First-principles data

compound, space group, case, functional, remark, result
"dissociation of adsorbed Si2H6 into adsorbed SiH3SiH2 and adsorbed H on Ni-terminated δ-Ni2Si(100), axes ordered b < a < c, at a PF3 precoverage of 2.9 nm⁻²", -, supercell area of 1.05 nm², r²SCAN+rVV10//rev-vdW-DF2, "not checked against measurements; the layer rearranges into a higher form than its reference, and a lower one may exist; it may split as it lands", ΔE_rxn (species adsorbed separately) -0.18 eV
HfZrO4, Pc, "La on Zr's site, net spin 2 μB at charge +1 and 1 μB at charge 0", r²SCAN, the same atoms are lower as another defect; one charge would lose its carrier to a band; such energies were too low in their lab check, "vertical optical emission energy, conduction band to defect, charge +1 before capture 3.62 eV"
"cyclo[CCHCHCHCH]/ScSi(010), Sc/Si termination, axes c < a < b", -, -, RPBE//rev-vdW-DF2, the same calculation in rev-vdW-DF2 missed its lab check, formation energy relative to CH4(g) and H2(g) 6.09 eV
aluminum nitride, -, "Li_Al-Sc_Al pair, charge -2, atom: N with 2 Al at 1.80 Å, 1 Sc at 1.96 Å and 1 Li at 2.05 Å, 2.0 Å from the defect", PBEsol ΔSCF on r²SCAN geometries, such values missed their lab check, binding-energy shift of the N 1s photoemission peak from its position in the defect-free material -2.23 eV